r²SCAN+rVV10 gives the (100) Cs2AuMnBr6 surface in I4/mmm (3.9 Å thin film) a highest spin moment of any atom of 3.914 μB. HSE gives a neutral missing Au atom (VAu) (next to 4 Al, 6 Au, 3 Mg and 1 Sc) in MgScAu4Al2 in R-3m (32-site supercell, all Δμ = 0 relative to the elemental phases) (remark: doubtful: it includes the strain energy of another functional's geometry) a formation enthalpy of 0.89 eV.